When a (100) slab of Ba2SbSnP (P21/m, no. 11) (slab thickness = 22.1 Å) is calculated with DFT-LDA (remark: doubtful: the gap is so narrow that the bands may be crossed or inverted), the theoretical band gap is 0.13 eV.
We ran HSE06 hybrid DFT on HfTiIrAl8 (I4/mmm) and found that its theoretical band gap is 0.00 eV.
We ran HISS on a (010) surface slab of LaAcS4 (thickness: approx. 8 Å, indexing: ordered cell, substitution: Sc for outermost Ac) and found that its theoretical band gap is 2.46 eV.
When TiLi2Cs2Te4 (P2, no. 3) is calculated with r2SCAN meta-GGA, the theoretical band gap is 1.44 eV.
When a (11-20) slab of Zn3Hg2Te5 (R3m, no. 160) (slab thickness = 4.4 Å) is calculated with HSE06 hybrid DFT, the theoretical band gap is 2.57 eV.
We ran DFT (PBEsol) on a (001) slab of CuNiZr2 (P21/m, no. 11) (slab thickness = 11.9 Å) and found that its theoretical band gap is 0.00 eV.
When the (11-20) surface of LaYPS (R3m) (4.0 Å film) is calculated with HSE06 hybrid DFT, the theoretical band gap is 0.00 eV.
When the (001) surface of Ru2CuAl3 (Pmma) (12.6 Å film) is calculated with HSE12s, the theoretical band gap is 0.00 eV.
We ran HSE06 hybrid DFT on Mg4Rb3CsP4 (I4mm, no. 107) and found that its theoretical band gap is 2.25 eV.
When a (11-20) slab of AlRuZr4C2 (P-6m2, no. 187) (slab thickness = 6.5 Å) is calculated with DFT (PBEsol), the theoretical band gap is 0.00 eV.
We ran HSE06 hybrid DFT on the (110) surface of YAuAgIn (F-43m) (4.9 Å film) and found that its theoretical band gap is 0.00 eV.
When AlTi5 (Cmmm, no. 65) is calculated with HSE06 hybrid DFT, the theoretical band gap is 0.00 eV.